DFT results

When GdScB4C4 (P4/m, No. 83) is calculated with r2SCAN meta-GGA, the net magnetic moment μ is 0.0 Bohr magnetons per atom.
We ran DFT (PBEsol) on KCaPd2H6 (Fm-3m, No. 225) and found that its ΔHf is -0.4 eV/atom.
When LaMn4Al8 (I4/mmm, No. 139) is calculated with r2SCAN meta-GGA, the ΔHf is -0.3 eV/atom.
We ran r2SCAN meta-GGA on (H3O)K2(HSO4)(SO4)·H2O (P1) and found that its D_calc is 1.81 g/cm³, its signed distance to the hull of all other phases (positive above) is 20 meV/atom and its cohesive energy is 3.96 eV/atom.
We ran r2SCAN+rVV10 on Be2HCl3 (Cmcm, No. 63) and found that its mean atomic volume is 21 Å3/atom.
When CsRa2SbBr2 (P-3m1, No. 164) is calculated with r2SCAN+rVV10, the ΔHf is -1.8 eV/atom.
When LiVO2 (P-1, No. 2) is calculated with r2SCAN+U, the net magnetic moment μ is 0.0 Bohr magnetons per atom.
When Cs2MgMnF6 (R-3m) is calculated with r2SCAN+U (remark: the magnetic order is undecided), the net magnetic moment μ is 0.0 Bohr magnetons per atom.
We ran r2SCAN meta-GGA on Ra2LaOsO6 (Pc) and found that its highest magnetic moment on any atom is 1.39 Bohr magnetons, its μ_0M_s is 0.00 T and its energy gain of the FM state over the most stable alternative spin configuration is -13 meV per magnetic atom.
We ran r2SCAN meta-GGA on LiBPO4F (P21) and found that its theoretical direct band gap is 7.36 eV.
When Tl3Au4Te3 (P-1) is calculated with r2SCAN+rVV10, from the Fermi surface, the average unscreened plasma frequency is 2.90 eV.
We ran r2SCAN meta-GGA on ZrS3 (P2_1/m, No. 11) and found that its D_calc is 3.59 g/cm³, its signed distance to the hull of all other phases (positive above) is -74 meV/atom and its cohesive energy is 5.06 eV/atom. In the lab, it shows a density of 3.82 g/cm³.